Computed values

Task: estimate the LDA result for CuAu-ordered Al<sub>0.5</sub>Ga<sub>0.5</sub>N (1:1 superlattice).
Answer: low-frequency dielectric constant 9.1

Q: What does GGA-PBEsol give for Cu3KCsRbP2 [No. 166] (superlattice with 2/2 periodicity) (remark: doubtful)?
A: The low-frequency dielectric constant is 12.7.

Task: estimate the GGA-PBEsol result for YBiO<sub>3</sub> [P-3m1] (2:2 superlattice).
Answer: low-frequency dielectric constant 48.2

Q: What does GGA-PBEsol give for Cs<sub>2</sub>CAs<sub>2</sub> [C2/m]?
A: The low-frequency dielectric constant is 7.8.